| compound | space group | case | functional | cell volume per atom [Å3/atom] |
|---|---|---|---|---|
| pyrochlore V2Y2O7 | - | ε_biax = +2.25% in the (111) plane | PBEsol | 11.5 |
| AlB4N5 | I-4m2, no. 119 | - | LAK | 6.8 |